| formula | system | functional | remark | TS energy vs. gas-phase reactant [eV] |
|---|---|---|---|---|
| dissociation of adsorbed HCOOH into adsorbed COOH and H on Ir(211) with 1.6 preadsorbed Cp ligands per nm² | 1.82 nm² of surface per periodic cell | rev-vdW-DF2 | this method missed its lab check on clean surfaces' barriers; any barrier to entering the layer is left out | -0.90 |
| reaction Rh(C2H4)2(acac)* → Rh(C2H4)2* + acac* on Rh(211) precovered with 5.6 Al per nm² | 1.78 nm² cell, acac: acetylacetonate | optB88-vdW//rev-vdW-DF2 | the same calculation in rev-vdW-DF2 missed its lab check on clean surfaces' barriers | -2.72 |